Simulation summary

With DFT (LDA), we obtain for 3R-stacked bilayer MoSe₂ (AbA BcB) (under a vertical pressure of 8 GPa, sites lettered from the bottom, anions in capitals) (remark: not checked against measurements) a calculated electronic band gap of 0.5 eV.

With DFT-r2SCAN, we obtain for HfO₂ in the polar orthorhombic Pca2_1 phase (clamped to the polar phase's (101) plane at -1% biaxial strain, in its own lowest orientation) (remark: not checked against measurements) a calculated electronic band gap of 5.0 eV.

With HSE06 on r²SCAN+rVV10 geometries, we obtain for orthorhombic antipolar ZrO₂ (space group No. 61, Pbca) containing barium on 3.12% of its cation sites and charge-balancing oxygen vacancies on 1.56% of its O sites (clamped to the polar phase's (001) plane at +1% biaxial strain, in its own lowest orientation, one quasi-random Zr31BaO63 cell) (remark: not checked against measurements) a calculated electronic band gap (counting any defect levels) of 5.3 eV.

With HSE06 on r²SCAN+rVV10 geometries, we obtain for Hf₀.₅Zr₀.₅O₂ with the monoclinic P21/c structure, Sr acceptors on 6.25% of the cation sublattice, O-site vacancies (3.12%) providing charge compensation (clamped to the polar phase's (111) plane at +2% biaxial strain, in its own lowest orientation, one quasi-random Hf15Zr15Sr2O62 cell) (remark: not checked against measurements) a calculated electronic band gap (counting any defect levels) of 5.3 eV.

Calculations on a parallel bilayer of boron phosphide on MoS2 in AbA Bc stacking (sites lettered from the bottom, anions in capitals, strained to a common lattice) with HSE06 on r²SCAN+rVV10 geometries (remark: not checked against measurements) yield a calculated electronic band gap of 1.2 eV.

Calculations on the anatase polymorph of TiO₂ with substitution of 2 Ti by Sc and 2 O by Cl in every 8 formula units (lowest arrangement found, stress-free, space group P1) with HSE06 on r²SCAN+rVV10 geometries (remark: not checked against measurements) yield a calculated electronic band gap of 4.1 eV.

With DFT-r2SCAN, we obtain for La-doped, O-deficient tetragonal HfO₂ (P42/nmc) with La on 6.25% of cation sites and compensating vacancies on 1.56% of O sites (clamped to the polar phase's (001) plane at -2% biaxial strain, in its own lowest orientation, one quasi-random Hf30La2O63 cell) (remark: not checked against measurements; the tetragonal cell is distorted, and is tetragonal only on average) a calculated electronic band gap (counting any defect levels) of 4.7 eV.

Calculations on polar orthorhombic (Pca21) HfO2 with In on 6.25% of the cation sites and compensating vacancies on 1.56% of the O sites (stress-free, one quasi-random Hf30In2O63 cell) with r²SCAN+rVV10 (remark: not checked against measurements) yield a calculated electronic band gap (counting any defect levels) of 3.9 eV.

Calculations on rock salt AlN with Ge on 6.25% of the cation sites and compensating vacancies on 2.08% of the cation sites (stress-free, one quasi-random Al44Ge3N48 cell) with DFT-r2SCAN (remark: the same calculation in HSE06 missed its lab check) yield a calculated electronic band gap (counting any defect levels) of 3.8 eV.

With DFT-r2SCAN, we obtain for Zn+W co-substituted rocksalt AlN (cation-site fractions: 6.25% Zn, 2.08% W) (stress-free, one quasi-random Al44Zn3WN48 cell) (remark: the same calculation in HSE06 missed its lab check) a calculated electronic band gap (counting any defect levels) of 1.6 eV.

With HSE06 on r²SCAN+rVV10 geometries, we obtain for tetragonal (P42/nmc) Hf0.5Zr0.5O2 with Ca on 3.12% of the cation sites and compensating vacancies on 1.56% of the O sites (clamped to the polar phase's (001) plane at 0% biaxial strain, in its own lowest orientation, one quasi-random Zr16Hf15CaO63 cell) (remark: not checked against measurements) a calculated electronic band gap (counting any defect levels) of 5.6 eV.

With HSE06 on r²SCAN+rVV10 geometries, we obtain for wurtzite AlN with Gd on 33.3% of the cation sites ((0001) film at +2% biaxial strain, one quasi-random Al32Gd16N48 cell, uniform polarization reversal through the layered hexagonal structure) (remark: 4f levels left out) a calculated electronic band gap (at the transition state) of 2.4 eV.

With DFT-HSE06, we obtain for polar orthorhombic Hf₀.₅Zr₀.₅O₂ (space group 29) with cation-site Zn at 9.38% and compensating O vacancies on 4.69% of the O sublattice (stress-free, one quasi-random Zr15Hf14Zn3O61 cell) (remark: not checked against measurements) a calculated electronic band gap (counting any defect levels) of 5.1 eV.

Calculations on monoclinic (P21/c) Hf0.5Zr0.5O2 with Sb on 18.8% of the cation sites and compensating vacancies on 4.69% of the O sites (stress-free, one quasi-random Hf13Zr13Sb6O61 cell) with HSE06 on r²SCAN+rVV10 geometries (remark: not checked against measurements) yield a calculated electronic band gap (counting any defect levels) of 2.8 eV.

Calculations on wurtzite Ga0.75Sc0.25N with Y on 16.7% of the cation sites (stress-free, one quasi-random Ga28Sc12Y8N48 cell) with DFT-HSE06 (remark: this method missed its lab check) yield a calculated electronic band gap (counting any defect levels) of 3.4 eV.

With HSE06 on r²SCAN+rVV10 geometries, we obtain for cerium-doped tetragonal-phase Hf₀.₅Zr₀.₅O₂ (P42/nmc), doping level 6.25% of cation sites (clamped to the polar phase's (001) plane at -3% biaxial strain, in its own lowest orientation, one quasi-random Hf15Zr15Ce2O64 cell) (remark: not checked against measurements) a calculated electronic band gap (counting any defect levels) of 4.3 eV.

Calculations on AlN held in the flat h-BN-type structure with 8.33% cation substitution by yttrium arranged as complete [0001] columns (stress-free, Al44Y4N48 cell) with HSE06 on r²SCAN+rVV10 geometries (remark: this method missed its lab check) yield a calculated electronic band gap (counting any defect levels) of 3.9 eV.

Calculations on anatase TiO2 with 3 Ga for Ti and 1 interstitial Ga in 16 formula units (lowest arrangement found, stress-free, space group P1) with r²SCAN+rVV10 (remark: not checked against measurements) yield a calculated electronic band gap of 2.3 eV.

With DFT-HSE06, we obtain for t-HfO₂ (space group P42/nmc) co-doped with 12.5% Y and 6.25% Ce on cation sites plus 3.12% compensating V_O per O site (stress-free, one quasi-random Hf26Y4Ce2O62 cell) (remark: not checked against measurements; the tetragonal cell is distorted, and is tetragonal only on average) a calculated electronic band gap (counting any defect levels) of 3.7 eV.

With HSE06 on r²SCAN+rVV10 geometries, we obtain for the 180° domain wall on (31-40) in wurtzite CdS (an IDB* with a kink every 3½ cells, whose step moves those kinks) (remark: not checked against measurements; small changes of the gap are unreliable) a calculated electronic band gap (of a single domain, on the supercell's k-mesh) of 2.2 eV, a calculated electronic band gap (with the walls, on the supercell's k-mesh) of 2.2 eV, a VBM energy measured from the VBM of a single domain of 0.01 eV and a ΔEc relative to a single domain of 0.03 eV.

Calculations on polar orthorhombic ZrO₂ (space group 29) with cation-site Sr at 3.12% and compensating O vacancies on 1.56% of the O sublattice (stress-free, one quasi-random Zr31SrO63 cell, lowest unconstrained path found for polarization reversal in 32 formula units) with HSE06 on r²SCAN+rVV10 geometries (remark: the saddle is unconfirmed) yield a calculated electronic band gap (at the transition state) of 5.5 eV.

With DFT-r2SCAN, we obtain for monoclinic (P21/c) ZrO2 with La on 3.12% of the cation sites, Ga on 3.12% of the cation sites and compensating vacancies on 1.56% of the O sites (stress-free, one quasi-random Zr30LaGaO63 cell) (remark: not checked against measurements) a calculated electronic band gap (counting any defect levels) of 3.9 eV.

Calculations on zb-GaN:Ca,Zr with Ca on 12.5% and Zr on 12.5% of cation sites (stress-free, one quasi-random Ga36Ca6Zr6N48 cell) with DFT-PBEsol (remark: the same calculation in HSE06 missed its lab check) yield a calculated electronic band gap (counting any defect levels) of 1.3 eV.

Calculations on AlN with 25% cation-site Er doping in the layered-hexagonal (h-BN-type) phase, layers held planar (stress-free, one quasi-random Al36Er12N48 cell) with HSE06 on r²SCAN+rVV10 geometries (remark: this method missed its lab check; 4f levels left out) yield a calculated electronic band gap (counting any defect levels) of 2.8 eV.

With r²SCAN+rVV10, we obtain for a 5-layer stack of MoS2 in AbA BcB CaC AbA CaC stacking (sites lettered from the bottom, anions in capitals) (remark: not checked against measurements) a calculated electronic band gap of 1.0 eV.

Calculations on a coherent, periodic (110) multilayer of perovskite-phase SrTiO₃ and BaTiO₃ (1 and 3 cation planes in turn, stress-free, space group Pm) with r²SCAN+rVV10 (remark: not checked against measurements) yield a calculated electronic band gap of 2.6 eV.

Calculations on the 180° ferroelectric domain wall parallel to (010) in the polar orthorhombic (Pca2_1) phase of ZrO₂ (with the tetragonal pattern reversed and the polar layers in register, which is locally Pbca, at +1% biaxial strain across the polar axis) with r²SCAN+rVV10 (remark: not checked against measurements) yield a calculated electronic band gap (of a single domain, on the supercell's k-mesh) of 4.4 eV, a calculated electronic band gap (with the walls, on the supercell's k-mesh) of 4.3 eV, a VBM energy measured from the VBM of a single domain of -0.01 eV and a ΔEc relative to a single domain of -0.11 eV.

Calculations on a bilayer of α-In2Se3-type Ga2Se3 (fourfold side down) in AbBcA BaAcB stacking (sites lettered from the bottom, anions in capitals) with HSE06 on r²SCAN+rVV10 geometries (remark: not checked against measurements) yield a calculated electronic band gap of 0.6 eV.

Calculations on perovskite SrTiO₃ with 1 La and 1 Li both substituting for Sr per 8 formula units (lowest arrangement found, stress-free, space group Amm2) with HSE06 on r²SCAN+rVV10 geometries (remark: not checked against measurements) yield a calculated electronic band gap of 3.7 eV.

Calculations on polar orthorhombic (Pca21) ZrO2 with Si on 3.12% of the cation sites and uncompensated vacancies on 3.12% of the O sites (stress-free, one quasi-random Zr31SiO62 cell) with DFT-HSE06 (remark: not checked against measurements) yield a calculated electronic band gap (counting any defect levels) of 1.9 eV.

Calculations on antipolar orthorhombic (Pbca) ZrO2 with Si on 9.38% of the cation sites (stress-free, one quasi-random Zr29Si3O64 cell) with HSE06 on r²SCAN+rVV10 geometries (remark: not checked against measurements) yield a calculated electronic band gap (counting any defect levels) of 5.1 eV.

With HSE06 on r²SCAN+rVV10 geometries, we obtain for cation-deficient wurtzite AlN with 6.25% of cation sites vacant to compensate Ge on 18.8% of cation sites (stress-free, one quasi-random Al36Ge9N48 cell, uniform polarization reversal through the layered hexagonal structure) a calculated electronic band gap (at the transition state) of 3.6 eV.